Calculated properties

CoZrLiGe in F-43m, no. 216, neutral Co monovacancy, 32-atom cell
functional: DFT (r2SCAN)
net spin moment of the cell: 1 μB
largest spin moment on one atom: 0.249 μB

VB2F8 in C2/m, no. 12, O atom occupying a F lattice site (site 3 of 3), 12.5% O
functional: DFT (r2SCAN)
net spin moment of the cell: 2 μB
largest spin moment on one atom: 1.923 μB

scandium orthovanadate in Cmcm, no. 63, Ti atom occupying a vanadium lattice site, 1 in 6
functional: r2SCAN+rVV10
net spin moment of the cell: 1 μB
largest spin moment on one atom: 0.294 μB

wurtzite ZnTe in P63mc, Fe substituting for Zn, 1 in 18
functional: DFT-PBEsol
net spin moment of the cell: 4 μB
largest spin moment on one atom: 3.139 μB

Hg2Cd5S6Se in Imm2, no. 44, neutral Cd monovacancy (site 3 of 5), 28-atom cell
functional: DFT (r2SCAN)
remark: doubtful: the moment doesn't fit the electron count, so bands are partly filled on this k-mesh
net spin moment of the cell: 1.726 μB
largest spin moment on one atom: 0.322 μB

Gd3InO6 in Cmc21, Hg substituting for In, 1 in 4
functional: BEEF-vdW
net spin moment of the cell: 83 μB
largest spin moment on one atom: 6.752 μB

KLaFe2O6 in P4/mmm, neutral K-on-La antisite, 40-atom cell
functional: HISS
remark: doubtful
net spin moment of the cell: 30 μB

TlSr2SbO6 in R-3, no. 148, neutral Sr monovacancy, 30-atom cell
functional: DFT (LDA)
remark: doubtful: the moment doesn't fit the electron count, so bands are partly filled on this k-mesh
net spin moment of the cell: 1.829 μB
largest spin moment on one atom: 0.256 μB

Zr6MnS2 in P31m, neutral S vacancy, 27-atom cell
functional: DFT-PBEsol
remark: doubtful
net spin moment of the cell: 0.000 μB

KNaWO2F4 in P4/nmm, neutral W-on-Na antisite, 36-atom cell
functional: DFT-PBEsol
remark: doubtful: the moment doesn't fit the electron count, so bands are partly filled on this k-mesh
net spin moment of the cell: 0.640 μB
largest spin moment on one atom: 0.401 μB

SnZr2Hf2Se10 in P-3m1, no. 164, neutral Zr monovacancy, 45-atom cell
functional: rev-vdW-DF2
remark: doubtful: the moment doesn't fit the electron count, so bands are partly filled on this k-mesh
net spin moment of the cell: 1.758 μB
largest spin moment on one atom: 0.174 μB

VTi2HfO8 in Cm, no. 8, S atom occupying an O lattice site (site 2 of 8), 1 in 32
functional: EV93
net spin moment of the cell: 4.002 μB
largest spin moment on one atom: 0.992 μB

In2Ga2PAs3 in Pm, neutral In vacancy (next to 3 As and 1 P), 32-atom cell
functional: r2SCAN+rVV10
remark: doubtful
net spin moment of the cell: 0.111 μB
largest spin moment on one atom: 0.068 μB

CoCaF5 in C2/c, no. 15, Sr atom occupying a Ca lattice site, 1 in 4
functional: TM
remark: not the ground state
net spin moment of the cell: 16 μB
largest spin moment on one atom: 3.183 μB

wurtzite cadmium monosulfide in P63mc, no. 186, Ir atom occupying a Cd lattice site, 1 in 18
functional: DFT-PBEsol
net spin moment of the cell: 3 μB
largest spin moment on one atom: 1.343 μB

SnAl2CdO6 in R3, no. 146, neutral Sn monovacancy, 40-atom cell
functional: DFT (r2SCAN)
net spin moment of the cell: 4 μB
largest spin moment on one atom: 0.644 μB

Ga2Ca2O5 in Ima2, no. 46, P atom occupying an O lattice site (6-fold site), 1 in 20
functional: PBEsol+D3(BJ)
net spin moment of the cell: 1 μB
largest spin moment on one atom: 0.547 μB

Ir2LaO6 in P-31m, no. 162, neutral O monovacancy, 27-atom cell
functional: hybrid DFT (HSE06)
net spin moment of the cell: 8.999 μB
largest spin moment on one atom: 0.964 μB

rock-salt nickelous oxide, Br atom occupying an O lattice site, 1 in 16
functional: r2SCAN+rVV10
remark: not the ground state
net spin moment of the cell: 31 μB
largest spin moment on one atom: 1.702 μB

BSiPN4 in R3, no. 146, neutral N monovacancy (3-fold site), 56-atom cell
functional: DFT-PBEsol
net spin moment of the cell: 1 μB
largest spin moment on one atom: 0.101 μB

Ag3TiF7 in R3m, neutral F interstitial, 33-atom cell
functional: DFT-PBEsol
net spin moment of the cell: 1 μB
largest spin moment on one atom: 0.215 μB

CsPbIrH6 in P3m1, neutral Cs vacancy, 72-atom cell
functional: DFT-PBEsol
net spin moment of the cell: 0.999 μB
largest spin moment on one atom: 0.099 μB

SnZnSSe, Br substituting for Se in a sheet, 25% Br
functional: r2SCAN+rVV10
net spin moment of the cell: 1 μB
largest spin moment on one atom: 0.156 μB

double perovskite Sr2AlTaO6 in Fm-3m, H substituting for O, 1 in 24
functional: DFT-PBEsol
remark: doubtful
net spin moment of the cell: 0.334 μB
largest spin moment on one atom: 0.180 μB

TlRuTeO6 in P312, no. 149, neutral He in an interstitial position, 27-atom cell
functional: HSE12
net spin moment of the cell: 3.074 μB
largest spin moment on one atom: 1.209 μB

NbWMoS6 in P3m1, V substituting for Nb, 1 in 4
functional: HISS
net spin moment of the cell: 2.109 μB
largest spin moment on one atom: 1.717 μB

Zn5Cd3S5Se3 in Pm, no. 6, Bi atom occupying a Se lattice site (next to 3 Cd and 1 Zn), 1 in 6
functional: SOGGA11
remark: doubtful
net spin moment of the cell: 0.001 μB
largest spin moment on one atom: 0.000 μB

zinc-blende indium monoantimonide, Sr atom occupying an In lattice site, 1 in 16
functional: optB86b-vdW
remark: doubtful
net spin moment of the cell: 0.498 μB
largest spin moment on one atom: 0.023 μB

K2TiO3 in Cmcm, V substituting for Ti, 1 in 6
functional: PBEsol+U
net spin moment of the cell: 1 μB
largest spin moment on one atom: 1.000 μB

AlV2Nb in Fm-3m, no. 225, Ti atom occupying a Nb lattice site, 1 in 8
functional: DFT (r2SCAN)
remark: doubtful
net spin moment of the cell: 0.000 μB
largest spin moment on one atom: 2.095 μB

YNa2KCl6 in R3, no. 146, O atom occupying a Cl lattice site (site 1 of 2), 1 in 18
functional: DFT (r2SCAN)
net spin moment of the cell: 1 μB
largest spin moment on one atom: 0.885 μB

MgH6Cu3O6Cl2 in P-3m1, no. 164, neutral interstitial Cl, 36-atom cell
functional: r2SCAN+D4
net spin moment of the cell: 5 μB
largest spin moment on one atom: 0.568 μB